First-principles data

Q: What does r2SCAN+rVV10//rev-vdW-DF2 give for the reaction CH3OH* → CH2OH* + H* on Ru(0001) precovered with 0.6 cymene per nm² (1.59 nm² cell, cymene: p-cymene) (remark: the same calculation in rev-vdW-DF2 missed its lab check on clean surfaces' barriers; the clean surface's cell may differ in width)?
A: The energy of the transition state less that on the clean surface, both relative to the gas is 0.11 eV.